{"formula": "orthorhombic TiTaAl4 intermetallic", "sg": "Amm2, No. 38", "xc": "MS2", "density of states within about 0.4 eV of the Fermi energy [states/eV per atom]": 0.414}
{"formula": "monoclinic ordered Sn0.1Si0.4Ge0.5", "sg": "Cm, No. 8", "xc": "DFT-PBEsol", "density of states within about 0.4 eV of the Fermi energy [states/eV per atom]": 0.077}
{"formula": "hexagonal tantalum molybdenum telluride (TaMoTe4)", "sg": "P-6m2, No. 187", "case": "neutral Ta vacancy (VTa), cell size N_atoms = 24", "xc": "rev-vdW-DF2", "density of states within about 0.4 eV of the Fermi energy [states/eV per atom]": 0.312}
{"formula": "triclinic CuC2N2S2", "sg": "P-1, No. 2", "case": "neutral S vacancy (VS), cell size N_atoms = 28", "xc": "PBE+D3(BJ)", "density of states within about 0.4 eV of the Fermi energy [states/eV per atom]": 0.302}
{"formula": "triclinic ordered Si0.5Sn0.5", "sg": "P1, No. 1", "xc": "DFT-r2SCAN", "density of states within about 0.4 eV of the Fermi energy [states/eV per atom]": 0.065}
{"formula": "trigonal triniobium octachloride", "sg": "P-3m1, No. 164", "xc": "PBE+D3(BJ)", "remark": "doubtful", "density of states within about 0.4 eV of the Fermi energy [states/eV per atom]": 0.251}
{"formula": "monoclinic AgAl3 intermetallic", "sg": "C2/m, No. 12", "case": "Cd replacing Ag (CdAg), 1 in every 9 substituted", "xc": "DFT-PBEsol", "remark": "doubtful", "density of states within about 0.4 eV of the Fermi energy [states/eV per atom]": 0.320}
{"formula": "hexagonal strontium copper antimonide (SrCuSb)", "sg": "P63/mmc, No. 194", "case": "neutral Sb vacancy (VSb), cell size N_atoms = 24", "xc": "DFT-r2SCAN", "remark": "doubtful", "density of states within about 0.4 eV of the Fermi energy [states/eV per atom]": 0.199}
{"formula": "monoclinic Sn2GeSi7C2", "sg": "Cm, No. 8", "xc": "PBEsol+D3(BJ)", "density of states within about 0.4 eV of the Fermi energy [states/eV per atom]": 0.183}
{"formula": "NbH", "sg": "I4/mmm", "case": "Sb substituting for Nb, 1 in 16", "xc": "DFT-r2SCAN", "density of states within about 0.4 eV of the Fermi energy [states/eV per atom]": 0.464}
{"formula": "rutile vanadium(IV) oxide", "sg": "P42/mnm, No. 136", "case": "neutral vanadium vacancy (Vac_V), cell size N_atoms = 24", "xc": "DFT-PBE", "density of states within about 0.4 eV of the Fermi energy [states/eV per atom]": 0.300, "spin polarization ratio near the Fermi energy [%]": 65.19, "total spin moment per cell [μB]": 2.995, "maximum local spin moment [μB]": 0.842}
{"formula": "monoclinic Ta2W2Mo2As5P", "sg": "Cm, No. 8", "xc": "DFT-PBE", "density of states within about 0.4 eV of the Fermi energy [states/eV per atom]": 0.470, "energy of mixing ΔE_mix (reference states: TaWMoP3 and TaWMoAs3, both in space group Amm2) [meV per atom]": 10.82}
{"formula": "VTaC2", "sg": "P4/mmm", "case": "neutral V-on-Ta antisite, 32-atom cell", "xc": "r2SCAN+D3(BJ)+SOC", "density of states within about 0.4 eV of the Fermi energy [states/eV per atom]": 0.474}
{"formula": "SrPd2Ge2", "sg": "I4/mmm", "case": "La substituting for Sr, 1 in 5", "xc": "DFT (LDA)", "density of states within about 0.4 eV of the Fermi energy [states/eV per atom]": 0.571}
{"formula": "tetragonal thorium osmium silicide (ThOs2Si2)", "sg": "I4/mmm, No. 139", "case": "Au replacing Os (AuOs), 1 in every 10 substituted", "xc": "r2SCAN+rVV10", "density of states within about 0.4 eV of the Fermi energy [states/eV per atom]": 0.387}
{"formula": "HfSnS4", "sg": "C2/m", "case": "Al substituting for Sn, 16.7% Al", "xc": "PBE+D3(BJ)", "remark": "doubtful", "density of states within about 0.4 eV of the Fermi energy [states/eV per atom]": 0.162}
{"formula": "tetragonal NiAl2 intermetallic", "sg": "I4/mmm, No. 139", "case": "Ga replacing Al (GaAl), 1 in every 18 substituted", "xc": "TPSS", "density of states within about 0.4 eV of the Fermi energy [states/eV per atom]": 0.278}
{"formula": "tetragonal Ta4Zn5 intermetallic", "sg": "I4/mmm, No. 139", "case": "neutral Ta vacancy (VTa), cell size N_atoms = 27", "xc": "WC", "density of states within about 0.4 eV of the Fermi energy [states/eV per atom]": 0.531}
{"formula": "monoclinic lanthanum platinum silicide (LaPt3Si)", "sg": "Pm, No. 6", "xc": "DFT-PBEsol", "density of states within about 0.4 eV of the Fermi energy [states/eV per atom]": 0.484}
{"formula": "monoclinic WHf3S5Se3", "sg": "Pm, No. 6", "xc": "DFT-r2SCAN", "density of states within about 0.4 eV of the Fermi energy [states/eV per atom]": 0.296}
{"formula": "TaNb2WRu2", "sg": "P4mm", "case": "Bi substituting for Ta, 1 in 4", "xc": "DFT-r2SCAN", "density of states within about 0.4 eV of the Fermi energy [states/eV per atom]": 0.799}
{"formula": "titanium(III) nitride", "case": "Mn replacing Ti (MnTi), 1 in every 16 substituted", "xc": "DFT-PBE", "remark": "doubtful: a missing or small moment may come from starting with too little spin, or none", "density of states within about 0.4 eV of the Fermi energy [states/eV per atom]": 0.495}
{"formula": "LaPd2In", "sg": "P63/mmc", "xc": "DFT-r2SCAN", "density of states within about 0.4 eV of the Fermi energy [states/eV per atom]": 0.502}
{"formula": "PdSe2", "sg": "Pa-3", "xc": "PW91", "density of states within about 0.4 eV of the Fermi energy [states/eV per atom]": 0.564}